monoclinic K$_3$Ce$_2$YO$_6$ [C2/m, monoclinic] by r2SCAN+U => E$_f$ -3.01 eV per atom
tetragonal Ba$_2$Au$_4$In$_3$Ga [P-4m2, tetragonal] by r²SCAN => mean Bader basin volume V$_{Bader}$ of Ba 27.2 Å^3, mean Bader basin volume V$_{Bader}$ of Au 28.9 Å^3, mean Bader basin volume V$_{Bader}$ of In 22.1 Å^3, mean Bader basin volume V$_{Bader}$ of Ga 19.9 Å^3
orthorhombic Pd$_5$Sn$_3$ [Cmmm, orthorhombic] by r²SCAN => mean Bader basin volume V$_{Bader}$ of Pd 17.3 Å^3, mean Bader basin volume V$_{Bader}$ of Sn 16.9 Å^3
monoclinic C$_6$H$_{10}$BF$_4$N$_3$O$_2$ [P2$_1$, monoclinic] by r2SCAN+rVV10 => C 2p orbital occupancy per atom 2.6, occupied C 2p band center relative to the valence band maximum -5.22 eV, H 1s orbital occupancy per atom 0.6, occupied H 1s band center relative to the valence band maximum -6.65 eV, B 2p orbital occupancy per atom 0.8, occupied B 2p band center relative to the valence band maximum -6.48 eV